Relaxed structures from a DFT study of Zn on Ga's site next to interstitial H in GaSb (F-43m)

They can include metastable forms and reference structures, such as a clean host or a free molecule. Learned potentials proposed many of the starting structures, and made any amorphous part.

A periodic cell (Ga127HSb128Zn), relaxed in HSE06:
257
Lattice="-12.2811 12.2811 12.2811 12.2811 -12.2811 12.2811 12.2811 12.2811 -12.2811" pbc="T T T"
Sb 10.743 10.748 -10.744
Ga 9.208 9.212 -9.21
Sb 10.744 7.676 -7.676
Sb 7.674 10.746 -7.675
Ga 15.35 6.141 -6.141
Ga 12.277 9.214 -6.141
Ga 9.204 12.286 -6.139
Ga 6.144 15.347 -6.137
Sb 16.885 4.606 -4.605
Sb 7.674 7.666 -4.616
Sb 13.814 7.677 -4.607
Sb 10.742 10.748 -4.608
Sb 7.674 13.817 -4.597
Sb 4.607 16.884 -4.603
Ga 3.069 3.071 -3.069
Ga 9.21 3.071 -3.07
Ga 6.138 6.141 -3.073
Ga 12.28 6.14 -3.074
Ga 9.191 9.217 -3.086
Ga 6.117 12.258 -3.093
Ga 3.073 15.347 -3.066
Sb 7.638 10.722 -1.572
Sb 4.605 1.536 -1.534
Sb 10.744 1.535 -1.535
Sb 16.886 1.534 -1.536
Sb 23.025 1.534 -1.535
Sb 7.674 4.606 -1.537
Sb 13.815 4.603 -1.537
Sb 4.594 7.666 -1.536
Sb 10.731 7.672 -1.548
Sb 1.535 10.746 -1.536
Sb 4.613 13.817 -1.536
Sb 1.536 16.885 -1.534
Sb 7.674 16.878 -1.536
Zn 8.914 12.576 -0.296
Ga 3.07 0.001 0.001
Ga 9.211 -0.001 0.001
Ga 21.492 -0.001 0
Ga 6.14 3.071 0
Ga 12.283 3.067 -0.001
Ga 18.431 3.06 -0.002
Ga 3.062 6.135 -0.002
Ga 9.212 6.134 0.002
Ga 15.378 6.112 -0.007
Ga 12.358 9.132 -0.048
Ga 0.001 9.212 -0.002
Ga 6.124 9.217 -0.019
Ga 3.071 12.286 -0.006
Ga 0 15.352 0.001
Ga 6.118 15.373 0.023
Ga 3.055 18.435 0
H 9.983 11.507 0.775
Sb 4.604 -1.535 1.535
Sb 16.886 -1.535 1.535
Sb 1.533 1.535 1.535
Sb 7.675 1.535 1.534
Sb 13.816 1.533 1.535
Sb 19.96 1.531 1.537
Sb -1.536 4.605 1.535
Sb 4.602 4.605 1.533
Sb 10.746 4.6 1.536
Sb 16.901 4.59 1.538
Sb 13.855 7.636 1.543
Sb 1.534 7.676 1.534
Sb 7.662 7.672 1.521
Sb -1.534 10.748 1.533
Sb 4.602 10.748 1.532
Sb 1.535 13.817 1.535
Sb -1.536 16.886 1.535
Sb 4.582 16.909 1.538
Sb 1.525 19.965 1.537
Sb 7.638 13.852 1.558
Sb 10.975 10.515 1.766
Ga 3.068 -3.068 3.071
Ga -0.002 0.001 3.072
Ga 6.142 -0.001 3.068
Ga 12.275 -0.001 3.065
Ga 18.42 -0.002 3.071
Ga -3.07 3.07 3.071
Ga 3.069 3.07 3.069
Ga 9.209 3.067 3.073
Ga 15.354 3.065 3.07
Ga 0 6.142 3.068
Ga 6.136 6.14 3.07
Ga 12.284 6.125 3.074
Ga 9.162 9.132 3.148
Ga 3.069 9.214 3.067
Ga 0.001 12.282 3.069
Ga 6.124 12.299 3.064
Ga 3.067 15.354 3.072
Ga 9.191 15.367 3.064
Ga -0.003 18.423 3.071
Sb 4.603 -4.602 4.607
Sb 10.744 -4.606 4.605
Sb 1.534 -1.534 4.605
Sb 7.675 -1.536 4.604
Sb 13.806 -1.537 4.596
Sb -1.536 1.536 4.607
Sb 4.608 1.535 4.6
Sb 10.745 1.533 4.606
Sb 16.887 1.533 4.607
Sb -4.605 4.604 4.607
Sb 1.536 4.607 4.602
Sb 7.673 4.604 4.605
Sb 13.82 4.598 4.61
Sb 10.753 7.636 4.645
Sb -1.535 7.684 4.596
Sb 4.603 7.677 4.604
Sb -4.605 10.746 4.606
Sb 1.534 10.747 4.605
Sb 7.662 10.76 4.609
Sb -1.536 13.816 4.604
Sb 4.594 13.817 4.615
Sb 10.731 13.828 4.609
Sb 1.531 16.888 4.607
Ga 9.208 -6.134 6.145
Ga 15.35 -6.141 6.14
Ga 6.14 -3.069 6.141
Ga 12.278 -3.071 6.139
Ga 18.418 -3.072 6.138
Ga 3.074 0.002 6.133
Ga 9.209 -0.002 6.141
Ga 15.336 -0.001 6.126
Ga 0.001 3.073 6.138
Ga 6.138 3.069 6.14
Ga 12.28 3.064 6.144
Ga 3.069 6.141 6.14
Ga 15.354 6.136 6.144
Ga -3.071 6.154 6.126
Ga -6.136 9.21 6.144
Ga 0 9.213 6.139
Ga 6.136 9.211 6.141
Ga -3.07 12.282 6.141
Ga 3.062 12.283 6.145
Ga 9.212 12.278 6.147
Ga -6.14 15.352 6.14
Ga -0.002 15.351 6.141
Ga 6.138 15.353 6.14
Ga -3.073 18.416 6.133
Ga 9.204 6.112 6.168
Ga 12.284 9.207 6.156
Sb 10.743 -7.674 7.676
Sb 16.885 -7.677 7.675
Sb 7.675 -4.601 7.679
Sb 13.812 -4.607 7.674
Sb 4.605 -1.534 7.673
Sb 10.745 -1.535 7.675
Sb 16.863 -1.538 7.653
Sb 1.544 1.536 7.665
Sb 7.674 1.534 7.676
Sb 13.817 1.533 7.677
Sb -1.533 4.628 7.653
Sb 4.605 4.606 7.675
Sb 10.748 4.59 7.691
Sb -4.605 7.674 7.677
Sb 1.536 7.679 7.674
Sb 7.673 7.676 7.677
Sb 13.82 7.67 7.683
Sb -7.661 10.743 7.691
Sb -1.536 10.746 7.675
Sb 4.602 10.747 7.676
Sb 10.746 10.745 7.681
Sb -4.605 13.817 7.676
Sb 1.529 13.816 7.679
Sb 7.674 13.817 7.675
Sb -1.538 16.886 7.673
Ga 9.21 -9.211 9.21
Ga 6.141 -6.141 9.209
Ga 12.279 -6.141 9.211
Ga 3.07 -3.07 9.207
Ga 9.211 -3.068 9.213
Ga 15.348 -3.072 9.208
Ga -0.007 0.018 9.195
Ga 6.139 -0.001 9.211
Ga 12.281 -0.002 9.21
Ga -3.049 3.092 9.189
Ga 3.068 3.072 9.209
Ga 9.208 3.06 9.221
Ga -6.138 6.136 9.215
Ga 0.001 6.143 9.208
Ga 6.138 6.141 9.212
Ga 12.28 6.137 9.216
Ga -9.208 9.21 9.216
Ga -3.07 9.21 9.21
Ga 3.069 9.212 9.211
Ga 9.209 9.208 9.214
Ga -6.132 12.283 9.221
Ga -0.003 12.28 9.213
Ga 6.14 12.28 9.21
Ga 3.069 15.35 9.209
Sb 7.676 -7.676 10.745
Sb 13.81 -7.68 10.746
Sb 4.606 -4.605 10.744
Sb 10.745 -4.605 10.746
Sb 1.538 -1.521 10.733
Sb 7.675 -1.534 10.747
Sb 4.604 1.536 10.745
Sb -1.513 1.572 10.709
Sb 1.544 4.616 10.745
Sb 7.674 4.605 10.747
Sb -7.675 7.674 10.747
Sb -1.536 7.674 10.745
Sb 4.608 7.68 10.746
Sb 10.745 7.675 10.748
Sb -10.746 10.746 10.748
Sb 1.533 10.745 10.746
Sb 7.675 10.747 10.746
Sb 10.747 1.53 10.75
Sb -4.602 10.744 10.75
Ga 12.278 -9.213 12.282
Ga 9.211 -6.141 12.28
Ga 6.143 -3.073 12.28
Ga 3.075 -0.003 12.283
Ga 9.21 -0.001 12.282
Ga -0.007 3.086 12.262
Ga 6.139 3.07 12.282
Ga -3.077 6.138 12.275
Ga 3.074 6.147 12.279
Ga 9.209 6.14 12.283
Ga -6.142 9.21 12.283
Ga -0.002 9.209 12.279
Ga 6.142 9.213 12.282
Ga 12.275 9.216 12.282
Ga 3.07 12.279 12.28
Sb 7.677 -4.606 13.816
Sb 4.61 -1.536 13.817
Sb 1.538 1.547 13.802
Sb 7.675 1.534 13.815
Sb -1.539 4.608 13.813
Sb 4.605 4.607 13.815
Sb -4.607 7.674 13.816
Sb 1.534 7.675 13.815
Sb 7.675 7.676 13.816
Sb -1.538 10.744 13.814
Ga 9.211 -3.065 15.346
Ga 9.21 3.068 15.349
Ga -0.004 6.141 15.348
Ga 3.068 9.21 15.349
Ga 6.145 -6.144 15.351
Ga 3.085 -3.074 15.355
Ga 0.077 0.047 15.43
Ga 6.143 0.001 15.354
Ga 3.07 3.074 15.351
Ga -6.145 6.143 15.353
Ga 6.14 6.14 15.35
Ga -3.073 9.209 15.35
Sb 4.612 -4.611 16.892
Sb 1.574 -1.544 16.926
Sb 4.606 1.537 16.886
Sb -4.608 4.616 16.896
Sb 1.532 4.607 16.885
Sb 7.675 4.601 16.881
Sb 4.603 7.674 16.883
Ga 3.097 0.006 18.449
Ga -0.001 3.074 18.422
Sb 1.534 1.537 19.958
Ga 0.001 0.001 21.495

A periodic cell (Ga127HSb128Zn), relaxed in DD-r2SCAN (6.5% exact exchange):
257
Lattice="-12.2438 12.2438 12.2438 12.2438 -12.2438 12.2438 12.2438 12.2438 -12.2438" pbc="T T T"
Sb 10.711 10.715 -10.712
Ga 9.18 9.184 -9.181
Sb 10.711 7.653 -7.652
Sb 7.651 10.714 -7.651
Ga 15.303 6.123 -6.122
Ga 12.24 9.186 -6.122
Ga 9.177 12.249 -6.12
Ga 6.125 15.301 -6.118
Sb 10.711 4.591 -4.594
Sb 16.833 4.593 -4.591
Sb 7.65 7.644 -4.601
Sb 13.772 7.655 -4.593
Sb 10.71 10.716 -4.594
Sb 7.651 13.775 -4.583
Sb 4.593 16.833 -4.589
Ga 3.06 3.063 -3.06
Ga 9.183 3.062 -3.061
Ga 6.119 6.123 -3.063
Ga 12.243 6.122 -3.065
Ga 9.163 9.19 -3.076
Ga 6.102 12.222 -3.08
Ga 3.064 15.301 -3.057
Sb 7.621 10.694 -1.562
Sb 4.591 1.532 -1.529
Sb 10.711 1.531 -1.53
Sb 16.835 1.53 -1.531
Sb 22.955 1.53 -1.53
Sb 7.65 4.592 -1.532
Sb 13.773 4.59 -1.532
Sb 4.581 7.644 -1.532
Sb 10.698 7.649 -1.543
Sb 1.531 10.714 -1.531
Sb 4.599 13.775 -1.531
Sb 1.531 16.834 -1.529
Sb 7.651 16.827 -1.531
Zn 8.897 12.529 -0.285
Ga 3.06 0.001 0.001
Ga 9.183 0 0.001
Ga 15.304 -0.001 -0.001
Ga 21.427 -0.001 0
Ga 6.121 3.062 0.001
Ga 12.245 3.058 -0.001
Ga 18.374 3.052 -0.002
Ga 3.053 6.118 -0.002
Ga 9.184 6.116 0.002
Ga 15.331 6.095 -0.007
Ga 12.318 9.108 -0.048
Ga 0.001 9.184 -0.002
Ga 6.107 9.19 -0.019
Ga 3.062 12.249 -0.005
Ga 0 15.305 0.001
Ga 6.102 15.324 0.022
Ga 3.047 18.379 0.001
H 9.945 11.482 0.762
Sb 4.59 -1.53 1.53
Sb 16.834 -1.53 1.53
Sb 1.529 1.531 1.531
Sb 7.652 1.531 1.529
Sb 13.774 1.529 1.53
Sb 19.9 1.527 1.532
Sb -1.531 4.592 1.53
Sb 4.588 4.591 1.529
Sb 10.713 4.586 1.531
Sb 16.849 4.577 1.533
Sb 7.639 7.649 1.516
Sb 13.812 7.614 1.538
Sb 1.53 7.653 1.529
Sb -1.53 10.715 1.529
Sb 4.588 10.716 1.528
Sb 1.531 13.775 1.53
Sb 7.621 13.806 1.55
Sb -1.532 16.836 1.53
Sb 4.57 16.856 1.533
Sb 1.521 19.905 1.532
Sb 10.938 10.488 1.756
Ga 3.058 -3.058 3.061
Ga 9.18 -3.062 3.06
Ga -0.002 0.002 3.062
Ga 6.123 0 3.059
Ga 12.238 -0.001 3.056
Ga 18.364 -0.001 3.062
Ga -3.06 3.062 3.062
Ga 3.06 3.061 3.06
Ga 9.181 3.058 3.063
Ga 15.307 3.056 3.061
Ga 0 6.124 3.059
Ga 6.117 6.122 3.061
Ga 12.246 6.108 3.064
Ga 9.134 9.108 3.136
Ga 3.06 9.187 3.058
Ga 0.001 12.246 3.06
Ga 6.107 12.263 3.054
Ga 3.058 15.308 3.063
Ga 9.163 15.32 3.054
Ga -0.003 18.368 3.061
Sb 4.589 -4.588 4.593
Sb 10.711 -4.591 4.591
Sb 1.529 -1.529 4.591
Sb 7.652 -1.531 4.59
Sb 13.765 -1.532 4.583
Sb -1.532 1.532 4.593
Sb 4.594 1.531 4.586
Sb 10.712 1.529 4.592
Sb 16.836 1.529 4.593
Sb -4.591 4.59 4.593
Sb 1.531 4.593 4.588
Sb 7.65 4.59 4.591
Sb 13.778 4.585 4.596
Sb 10.72 7.614 4.63
Sb -1.53 7.661 4.583
Sb 4.589 7.655 4.59
Sb -4.591 10.714 4.592
Sb 1.53 10.715 4.591
Sb 7.639 10.728 4.595
Sb -1.531 13.774 4.591
Sb 4.581 13.776 4.6
Sb 10.698 13.787 4.595
Sb 1.526 16.837 4.593
Ga 9.18 -6.115 6.126
Ga 15.303 -6.121 6.121
Ga 6.121 -3.06 6.122
Ga 12.241 -3.061 6.12
Ga 18.362 -3.062 6.119
Ga 3.065 0.002 6.115
Ga 9.181 -0.001 6.122
Ga 15.291 0 6.109
Ga 0.001 3.064 6.119
Ga 6.12 3.06 6.122
Ga 12.243 3.056 6.125
Ga -3.061 6.135 6.109
Ga 3.06 6.123 6.121
Ga 9.175 6.095 6.149
Ga 15.307 6.119 6.126
Ga -6.117 9.183 6.125
Ga 0 9.185 6.12
Ga 6.117 9.183 6.122
Ga 12.246 9.18 6.136
Ga -3.06 12.245 6.122
Ga 3.053 12.246 6.126
Ga 9.184 12.242 6.128
Ga -6.121 15.306 6.122
Ga -0.002 15.305 6.122
Ga 6.119 15.307 6.121
Ga -3.064 18.361 6.115
Sb 16.813 -1.533 7.631
Sb 1.539 1.532 7.642
Sb -1.529 4.613 7.631
Sb 16.833 -7.653 7.651
Sb 10.711 -7.65 7.653
Sb 7.652 -4.586 7.656
Sb 13.77 -4.592 7.651
Sb 4.591 -1.529 7.65
Sb 10.712 -1.53 7.652
Sb 7.651 1.53 7.653
Sb 13.775 1.529 7.654
Sb 4.591 4.593 7.651
Sb 10.715 4.577 7.667
Sb 13.778 7.648 7.659
Sb -4.591 7.651 7.654
Sb 1.531 7.656 7.651
Sb 7.65 7.653 7.654
Sb -7.638 10.711 7.667
Sb -1.531 10.714 7.652
Sb 4.589 10.715 7.653
Sb 10.713 10.713 7.658
Sb -4.591 13.775 7.653
Sb 1.525 13.774 7.656
Sb 7.65 13.776 7.652
Ga 9.183 -9.183 9.182
Ga 6.122 -6.121 9.181
Ga 12.242 -6.122 9.183
Ga 3.061 -3.06 9.179
Ga 9.182 -3.058 9.185
Ga 15.301 -3.062 9.18
Ga -0.008 0.019 9.168
Ga 6.12 0 9.183
Ga 12.244 -0.001 9.183
Ga -3.04 3.081 9.163
Ga 3.059 3.063 9.181
Ga 9.18 3.052 9.192
Ga -6.119 6.118 9.187
Ga 0.001 6.125 9.18
Ga 6.12 6.122 9.184
Ga 12.243 6.119 9.188
Ga -9.18 9.183 9.188
Ga -3.06 9.182 9.183
Ga 3.06 9.184 9.183
Ga 9.181 9.181 9.186
Ga -6.113 12.246 9.192
Ga -0.003 12.244 9.185
Ga 6.121 12.244 9.182
Ga 3.06 15.304 9.181
Sb 7.652 -7.652 10.712
Sb 13.769 -7.655 10.713
Sb 4.592 -4.591 10.711
Sb 10.713 -4.59 10.713
Sb 1.533 -1.515 10.7
Sb 7.652 -1.529 10.714
Sb 4.59 1.532 10.712
Sb 10.714 1.526 10.718
Sb -1.512 1.562 10.682
Sb 1.539 4.602 10.712
Sb 7.651 4.591 10.714
Sb -7.652 7.651 10.715
Sb -1.532 7.651 10.712
Sb 4.594 7.657 10.713
Sb 10.712 7.652 10.715
Sb -10.714 10.714 10.715
Sb -4.588 10.712 10.718
Sb 1.529 10.713 10.713
Sb 7.652 10.715 10.713
Ga 12.241 -9.185 12.244
Ga 9.183 -6.122 12.243
Ga 6.124 -3.063 12.242
Ga 3.066 -0.002 12.246
Ga 9.182 -0.001 12.245
Ga -0.008 3.076 12.225
Ga 6.12 3.061 12.244
Ga -3.067 6.12 12.238
Ga 3.065 6.129 12.242
Ga 9.181 6.122 12.245
Ga -6.123 9.182 12.245
Ga -0.002 9.182 12.242
Ga 6.123 9.185 12.244
Ga 12.238 9.188 12.245
Sb 7.653 -4.592 13.774
Sb 4.596 -1.531 13.775
Sb 1.533 1.543 13.759
Sb 7.652 1.53 13.773
Sb -1.534 4.594 13.771
Sb 4.591 4.594 13.773
Sb -4.593 7.651 13.774
Sb 1.529 7.653 13.773
Sb 7.651 7.654 13.775
Sb -1.533 10.712 13.772
Ga 6.126 -6.125 15.305
Ga 3.074 -3.064 15.308
Ga 9.183 -3.056 15.3
Ga 6.124 0.002 15.307
Ga 3.061 3.065 15.304
Ga 9.183 3.059 15.302
Ga -6.126 6.125 15.306
Ga -0.004 6.122 15.301
Ga 6.121 6.122 15.304
Ga 3.058 9.183 15.302
Ga 0.075 0.048 15.38
Sb 4.597 -4.596 16.84
Sb 4.592 1.533 16.835
Sb -4.594 4.602 16.844
Sb 1.528 4.593 16.833
Sb 7.652 4.588 16.83
Sb 4.589 7.651 16.832
Sb 1.568 -1.537 16.874
Ga 3.087 0.007 18.393
Ga -0.001 3.065 18.366
Sb 1.529 1.533 19.898
Ga 0.001 0.002 21.429

A periodic cell (Ga127HSb128Zn), relaxed in r2SCAN:
257
Lattice="-12.2643 12.2643 12.2643 12.2643 -12.2643 12.2643 12.2643 12.2643 -12.2643" pbc="T T T"
Sb 10.728 10.733 -10.73
Ga 9.196 9.199 -9.197
Sb 10.729 7.666 -7.665
Sb 7.663 10.731 -7.664
Ga 15.329 6.133 -6.133
Ga 12.26 9.201 -6.133
Ga 9.192 12.269 -6.131
Ga 6.135 15.327 -6.128
Sb 10.729 4.599 -4.601
Sb 16.862 4.6 -4.598
Sb 7.663 7.656 -4.609
Sb 13.795 7.667 -4.601
Sb 10.728 10.734 -4.602
Sb 7.664 13.798 -4.591
Sb 4.601 16.861 -4.597
Ga 3.065 3.068 -3.064
Ga 9.198 3.068 -3.066
Ga 15.329 3.065 -3.067
Ga 6.129 6.134 -3.068
Ga 12.264 6.132 -3.07
Ga 9.179 9.206 -3.08
Ga 6.113 12.243 -3.084
Ga 3.069 15.327 -3.063
Sb 7.635 10.713 -1.562
Sb 4.598 1.535 -1.532
Sb 10.729 1.534 -1.532
Sb 16.863 1.533 -1.533
Sb 22.993 1.533 -1.533
Sb 7.663 4.6 -1.534
Sb 13.797 4.598 -1.534
Sb 4.588 7.657 -1.534
Sb 10.716 7.662 -1.546
Sb 1.533 10.732 -1.534
Sb 4.607 13.798 -1.534
Sb 1.534 16.862 -1.532
Sb 7.664 16.855 -1.534
Zn 8.916 12.545 -0.282
Ga 3.066 0.001 0.001
Ga 9.199 0 0.001
Ga 15.33 -0.001 -0.001
Ga 21.463 -0.001 0
Ga 6.131 3.068 0.001
Ga 12.266 3.064 -0.001
Ga 18.405 3.057 -0.002
Ga 3.058 6.128 -0.002
Ga 9.2 6.127 0.003
Ga 15.357 6.106 -0.006
Ga 12.339 9.124 -0.048
Ga 0 9.2 -0.001
Ga 6.117 9.206 -0.019
Ga 3.067 12.27 -0.006
Ga 0 15.331 0.001
Ga 6.113 15.349 0.021
Ga 3.053 18.409 0
H 9.961 11.507 0.761
Sb 4.598 -1.533 1.533
Sb 16.862 -1.533 1.533
Sb 1.531 1.533 1.533
Sb 7.665 1.533 1.532
Sb 13.797 1.532 1.533
Sb 19.933 1.529 1.535
Sb -1.534 4.6 1.533
Sb 4.596 4.599 1.532
Sb 10.731 4.595 1.534
Sb 16.878 4.585 1.536
Sb 13.835 7.628 1.54
Sb 1.532 7.667 1.532
Sb 7.651 7.663 1.518
Sb -1.532 10.734 1.531
Sb 4.596 10.735 1.53
Sb 1.533 13.799 1.532
Sb 7.635 13.826 1.55
Sb -1.534 16.864 1.533
Sb 4.578 16.884 1.534
Sb 1.524 19.937 1.534
Sb 10.957 10.506 1.759
Ga 3.064 -3.064 3.066
Ga -0.002 0.001 3.067
Ga 6.133 0 3.063
Ga 12.259 -0.001 3.061
Ga 18.395 -0.002 3.067
Ga -3.066 3.066 3.067
Ga 3.065 3.066 3.065
Ga 9.196 3.064 3.068
Ga 15.333 3.061 3.067
Ga -0.001 6.135 3.064
Ga 6.127 6.132 3.066
Ga 12.267 6.119 3.07
Ga 9.148 9.124 3.141
Ga 3.065 9.202 3.063
Ga 0 12.267 3.065
Ga 6.117 12.284 3.058
Ga 3.063 15.334 3.067
Ga 9.179 15.344 3.058
Ga -0.003 18.398 3.066
Sb 4.597 -4.596 4.6
Sb 10.729 -4.599 4.598
Sb 1.532 -1.532 4.599
Sb 7.664 -1.533 4.598
Sb 13.788 -1.535 4.591
Sb -1.534 1.534 4.6
Sb 4.602 1.533 4.594
Sb 10.73 1.532 4.599
Sb 16.864 1.532 4.601
Sb -4.599 4.598 4.601
Sb 1.533 4.601 4.596
Sb 7.662 4.598 4.599
Sb 13.801 4.593 4.604
Sb 10.737 7.628 4.637
Sb -1.533 7.674 4.591
Sb 4.596 7.668 4.597
Sb -4.598 10.733 4.6
Sb 1.532 10.734 4.598
Sb 7.651 10.747 4.603
Sb -1.534 13.798 4.598
Sb 4.588 13.799 4.608
Sb 10.716 13.811 4.602
Sb 1.529 16.865 4.6
Ga 9.195 -6.126 6.136
Ga 15.328 -6.132 6.132
Ga 6.131 -3.065 6.132
Ga 12.261 -3.067 6.13
Ga 18.392 -3.068 6.13
Ga 3.07 0.002 6.125
Ga 9.196 -0.001 6.132
Ga 15.317 -0.001 6.12
Ga 0.001 3.069 6.129
Ga 6.13 3.065 6.131
Ga 12.264 3.061 6.135
Ga -3.066 6.145 6.12
Ga 3.065 6.133 6.131
Ga 15.333 6.129 6.136
Ga -6.127 9.199 6.136
Ga 0 9.201 6.131
Ga 6.127 9.199 6.133
Ga 12.267 9.196 6.147
Ga -3.065 12.266 6.133
Ga 3.059 12.267 6.137
Ga 9.199 12.263 6.138
Ga -6.132 15.333 6.132
Ga -0.002 15.331 6.132
Ga 6.129 15.333 6.131
Ga -3.069 18.392 6.126
Ga 9.19 6.106 6.159
Sb 16.842 -1.535 7.645
Sb -1.532 4.619 7.645
Sb 10.729 -7.663 7.666
Sb 16.861 -7.665 7.665
Sb 7.664 -4.594 7.668
Sb 13.793 -4.6 7.664
Sb 4.599 -1.532 7.663
Sb 10.73 -1.533 7.665
Sb 1.541 1.534 7.655
Sb 7.663 1.532 7.665
Sb 13.798 1.532 7.666
Sb 4.599 4.6 7.664
Sb 10.733 4.585 7.68
Sb -4.598 7.664 7.666
Sb 1.533 7.669 7.663
Sb 7.662 7.666 7.667
Sb 13.801 7.661 7.672
Sb -7.651 10.73 7.681
Sb -1.534 10.732 7.665
Sb 4.596 10.733 7.666
Sb 10.731 10.731 7.671
Sb -4.599 13.799 7.666
Sb 1.528 13.798 7.669
Sb 7.663 13.799 7.665
Ga 9.198 -9.198 9.198
Ga 6.133 -6.131 9.197
Ga 12.262 -6.132 9.199
Ga 3.066 -3.066 9.194
Ga 9.198 -3.064 9.2
Ga 15.327 -3.068 9.195
Ga -0.008 0.019 9.184
Ga 6.13 -0.001 9.198
Ga 12.264 -0.001 9.198
Ga -3.045 3.084 9.179
Ga 3.064 3.068 9.196
Ga 9.195 3.057 9.207
Ga -6.129 6.128 9.202
Ga 0.001 6.134 9.195
Ga 6.129 6.133 9.199
Ga 12.264 6.129 9.203
Ga -9.196 9.198 9.204
Ga -3.065 9.198 9.198
Ga 3.065 9.2 9.198
Ga 9.196 9.196 9.201
Ga -6.123 12.268 9.208
Ga -0.003 12.265 9.201
Ga 6.131 12.264 9.198
Sb 7.665 -7.665 10.731
Sb 13.791 -7.668 10.732
Sb 4.6 -4.598 10.73
Sb 10.73 -4.598 10.732
Sb 1.536 -1.518 10.718
Sb 7.664 -1.531 10.732
Sb 4.598 1.534 10.73
Sb 10.732 1.529 10.735
Sb -1.516 1.562 10.702
Sb 1.541 4.609 10.729
Sb 7.663 4.599 10.732
Sb -7.665 7.664 10.732
Sb -1.534 7.664 10.73
Sb 4.601 7.67 10.731
Sb 10.73 7.665 10.733
Sb -10.732 10.732 10.733
Sb -4.595 10.73 10.736
Sb 1.531 10.731 10.731
Sb 7.665 10.733 10.731
Ga -0.008 3.08 12.245
Ga 12.261 -9.2 12.265
Ga 9.199 -6.132 12.264
Ga 6.134 -3.068 12.263
Ga 3.071 -0.002 12.266
Ga 9.197 -0.001 12.265
Ga 6.13 3.066 12.265
Ga -3.072 6.13 12.258
Ga 3.069 6.138 12.262
Ga 9.196 6.132 12.265
Ga -6.133 9.198 12.265
Ga -0.002 9.197 12.263
Ga 6.133 9.2 12.265
Ga 12.259 9.203 12.265
Sb 7.666 -4.599 13.798
Sb 4.604 -1.533 13.799
Sb 1.535 1.546 13.782
Sb 7.664 1.533 13.796
Sb -1.537 4.601 13.794
Sb 4.598 4.601 13.796
Sb -4.601 7.664 13.796
Sb 1.531 7.665 13.796
Sb 7.664 7.666 13.797
Sb -1.536 10.73 13.795
Ga 6.137 -6.135 15.331
Ga 3.079 -3.069 15.334
Ga 9.198 -3.06 15.326
Ga 6.134 0.002 15.333
Ga 3.065 3.07 15.33
Ga 9.198 3.065 15.328
Ga -6.136 6.134 15.331
Ga -0.004 6.132 15.327
Ga 6.131 6.132 15.329
Ga -3.068 9.197 15.329
Ga 3.063 9.197 15.328
Ga 0.075 0.049 15.406
Sb 4.605 -4.603 16.869
Sb 1.571 -1.539 16.903
Sb 4.6 1.536 16.864
Sb -4.601 4.609 16.872
Sb 1.53 4.601 16.862
Sb 7.664 4.596 16.859
Sb 4.596 7.664 16.86
Ga 3.093 0.008 18.424
Ga -0.001 3.07 18.397
Sb 1.532 1.536 19.932
Ga 0.001 0.002 21.466
